Pd2AgZn in I4/mmm, spin-orbit: if heavy by phonons alone in r2SCAN, at 300 K (remark: relaxed again into space group Fm-3m) => phonon-limited electrical resistivity at room temperature (r2SCAN, including any spin-orbit correction) 3.24 μΩ·cm, electron mean free path λ at room temperature (r2SCAN, with any SOC correction) 54.7 nm
Ti2BeO5 in Cmcm by DFT (r2SCAN) => volume 10 A^3/atom
Pm2Si2O7(103) in P21/c by DFT (r2SCAN) => surface formation energy 1.1 J/m2
FeN4 in P-1 by DFT (r2SCAN) => density 4.99 g cm⁻³, energy above the convex hull of competing phases 590 meV per atom, N(E_F) 0.09 per eV per atom
SrRu2Rh2B4 in P-4 by DFT (r2SCAN) => ΔE_f -0.5 eV atom⁻¹
AlCuOSe in P4/nmm by r2SCAN, from the optical spectrum => intraband plasma frequency 1.97 eV
Ga4InZn3Cd2As5S5 in Pmm2 by TASK => theoretical E_g 1.4 eV
AlCd2NaTe4 in I-42m by DFT (r2SCAN) => volume 35 A^3/atom
Ga2Zn2O5 in Cm by DFT (r2SCAN) => shear elastic modulus 28 GPa, Young's modulus (Y) 74 GPa
GaLiGe2N4 in I-4 by DFT (r2SCAN) => bulk modulus 169 GPa
TaCrY2O7 in Imma by r2SCAN+U => ΔE_f -3.4 eV atom⁻¹
In6Hg2MgP5S4 in I-4m2 by r2SCAN+rVV10, with independent particles => film k at 193 nm 2.08, n_film(193 nm) 1.72, thickness needed to block 193 nm light to OD 3 52 nm
Au2Zn2CuAgSi2Te8 in P-4, temperature: 600, bands: hse06, carriers: holes, doping: 19 by strained cells' stresses (r2SCAN) => longitudinal elastic constant c_l (input to AMSET) 83 GPa
CaO2 in P42/mnm by DFT (r2SCAN) => theoretical E_g 3.9 eV
Sc2HfTaOs4 in P4/mmm by DFT (PBEsol) => 300 K resistivity of 8-nm-wide square nanowires calculated with spin-orbit interaction 23.9 μΩ·cm
2H ε-GaSe(0001) by r2SCAN+rVV10 => surface formation energy 0.1 J/m2
AlInZn3O6 in R3m by an optimally tuned hybrid with spin-orbit coupling => theoretical E_g 4.2 eV
HfSc3Te4 in P-3m1 by DFT (r2SCAN) => bulk modulus 73 GPa
SrHfO3 in Pnma by DFT (r2SCAN) => ε_s 30 [experiment: static permittivity 19 (approximate value)]
MoHf2O6 in P-1 by r2SCAN+U => shear elastic modulus 115 GPa, Young's modulus (Y) 297 GPa
Tl2O in R-3m by DFT (r2SCAN) => volume 24 A^3/atom
Fe5O6 in P21 by r2SCAN+U => largest atomic magnetic moment 3.92 μ_B, saturation magnetization 0.42 T, energy of the lowest non-ferromagnetic order relative to the ferromagnetic state -91 meV per magnetic atom
CaSiTeO6 in P312, wavelength: 193, thickness: 2000, diameter: 80, bias: 5, gap: HSE06, bands: semilocal by AMSET (on r2SCAN's bands) => electron mobility (μ_e) in the PD 46.7 cm²/(V s), hole mobility in the photodiode 1.9 cm²/(V s)
CrN in P63/mmc by DFT (r2SCAN) => density 6.20 g cm⁻³, energy above the convex hull of competing phases 22 meV per atom, cohesive energy 4.98 eV atom⁻¹ [experiment: CrN (NaCl type, Fm-3m): cohesive energy 5.14 eV per atom; CrN (fcc, Fm-3m): density 6.14 g/cm³]